Simulation summary

r2SCAN gives a neutral arsenic vacancy (site 1 of 3) in rhombohedral GaAl5PAs5 (R3) (24-atom cell, μi = μi(pure element)) a defect formation energy of 4.58 eV.

r2SCAN+rVV10 gives a tetragonal Co4Ni5(001) slab (I4/mmm) (6.9 Å thick film) a work function of 4.71 eV.

SG4 gives a tetragonal Mg6AgAl(100) slab (I4/mmm) (6.7 Å thick film) a density of states within about 0.2 eV of the Fermi level of 0.464 states/eV per atom.

MACE-MPA-0 (machine-learned potential) gives an orthorhombic Ru2PtGa3(100) slab (Cmmm) (8.4 Å thick film) a surface energy of 1.47 J/m².